Calculated properties

rev-vdW-DF2 run on CsCl-type TlLi (110), 16.9 Å film finished: work function = 3.77 eV
DFT-PBEsol run on LaRuFeP2 (I-4m2), (100) surface, 3.9 Å film finished: magnetic moment = 0.30 μB per atom
DFT-PBEsol run on Ni2VSi3 (R3m), neutral Si(Ni) (next to 5 Si and 3 V), 24-atom cell, from the pure elements finished: formation energy = 1.85 eV
WC run on SrPb3O4 (Pm-3m) finished: shear modulus (Hill average) = 46.03 GPa, Young's modulus (Hill average) = 119.1 GPa, highest zone-centre vibration of the computed cell = 239.7 cm⁻¹, Poisson's ratio (Hill average) = 0.294, longitudinal speed of sound in a polycrystal = 4.136 km/s, transverse speed of sound in a polycrystal = 2.236 km/s
hybrid DFT (HSE06) run on Pd4TaMg3 (110) (P4/mmm), 8.3 Å film finished: computed band gap = 0.00 eV
GAM run on Fe3B (Pnma) finished: magnetic moment = 1.71 μB per atom
EV93 run on AlZnCu4 (010) (C2/m), 3.5 Å film finished: computed band gap = 0.00 eV
DFT (r2SCAN) run on NiCo5Mn6 (001) (Immm), 12.0 Å film finished: mean distance to the nearest neighbour = 2.460 Å, distance between the film's outermost nuclei = 10.26 Å, shortest distance between two atoms = 2.445 Å
DFT (r2SCAN) run on AuCu5Co4Hf6 (Amm2) finished: density of states within about 0.4 eV of the Fermi level = 0.678 states/eV per atom, energy of mixing from Hf3Co2Au3 and Hf3Co2Cu3 in the P-62m structure = -4.034 meV/atom
DFT (LDA) run on GaIn3La3 (P-1), neutral V(Ga), 28-atom cell, from the pure elements (remark: doubtful: it includes the strain energy of another functional's geometry) finished: formation energy = 2.13 eV
DFT-PBEsol run on Sc4PSe2S (P2/m), Cl(S), 1 in 4 finished: density of states within about 0.4 eV of the Fermi level = 0.466 states/eV per atom
BEEF-vdW run on AlLuO3 (Imma) finished: computed widest gap near the Fermi level = 4.762 eV, computed gap between filled and empty levels = 4.762 eV
TASK run on SiWO5 (C2/c), vanadium replacing Si, 1 in 4 finished: computed widest gap near the Fermi level = 2.684 eV, computed gap between filled and empty levels = 0.000 eV
DFT-PBEsol run on Nb5Si4 (P6_3/mcm), neutral V(Si) (8-fold site), 36-atom cell finished: density of states within about 0.4 eV of the Fermi level = 0.506 states/eV per atom
optB86b-vdW run on AlB2-type MgB2 (10-11) (P6/mmm), 6.3 Å film (remark: doubtful: it includes the strain energy of another functional's geometry) finished: surface energy = 2.17 J/m²
hybrid DFT (HSE06) run on TaLuO4 (P2/c), Rh(Lu), 1 in 4 finished: lattice constant a = 4.907 Å, lattice constant b = 5.710 Å, lattice constant c = 5.186 Å, change in volume per atom = -2.346 %
MACE-MPA-0 (machine-learned potential) run on Ru2Si (Pnma), Ag(Si), 1 in 8 finished: substitution energy = 3.96 eV
TASK run on Al2GaP3 (P31m), Ge(Ga), 1 in 6 finished: computed widest gap near the Fermi level = 1.789 eV, computed gap between filled and empty levels = 0.000 eV
DFT (r2SCAN) run on CaPtAl (Pnma), (100) surface, 10.6 Å film finished: mean distance to the nearest neighbour = 2.654 Å, distance between the film's outermost nuclei = 9.748 Å, shortest distance between two atoms = 2.415 Å
PBEsol+SOC run on Pt6IrFe (100) (I4/mmm), 3.9 Å film finished: magnetic moment = 0.47 μB per atom
MACE-MPA-0 (machine-learned potential) run on ordered Nb2In0.5Ga0.5C (P-6m2), neutral V(C), 32-atom cell, from the pure elements finished: formation energy = 2.43 eV
DFT-PBEsol run on VAgSrTe3 (100) (P2_1/m), 7.6 Å film finished: density of states within about 0.2 eV of the Fermi level = 0.542 states/eV per atom, spin polarisation near the Fermi level = 96.30 %, largest spin moment on one atom = 2.078 μB
revTPSS run on TaZr2Ba3O9 (P-3m1) finished: density of states within about 0.4 eV of the Fermi level = 0.184 states/eV per atom
optB88-vdW run on AuCa2Ge2 (010) (C2/m), 6.6 Å film finished: work function = 3.89 eV